1. GdCoB2 in Cc, monoclinic: PET-OMat-S (machine-learned potential) GH 49.56 GPa, VRH Young's modulus 132.1 GPa, highest phonon frequency at q = 0 for the cell used in the calculation 914.0 1/cm, Poisson's ratio (Voigt–Reuss–Hill average) 0.333, isotropic aggregate VP 5.264 km/s, polycrystalline transverse sound velocity 2.634 km/s
2. AsNO in Cc, monoclinic: r2SCAN meta-GGA GH 28.38 GPa, VRH Young's modulus 70.34 GPa, Poisson's ratio (Voigt–Reuss–Hill average) 0.239, isotropic aggregate VP 4.619 km/s, polycrystalline transverse sound velocity 2.704 km/s, ΘD (elastic) 362.2 K
3. HfTi2C2N in P3m1, trigonal: PET-OMat-S (machine-learned potential) GH 169.3 GPa, VRH Young's modulus 413.4 GPa, c11 471.2 GPa, c12 138.7 GPa, c13 135.0 GPa, c33 462.2 GPa
4. Sr5N2S2 in C2/m, monoclinic: PET-MAD-S 1.6 (machine-learned potential) GH 28.72 GPa, VRH Young's modulus 72.98 GPa, Poisson's ratio (Voigt–Reuss–Hill average) 0.271, isotropic aggregate VP 4.857 km/s, polycrystalline transverse sound velocity 2.723 km/s, ΘD (elastic) 307.5 K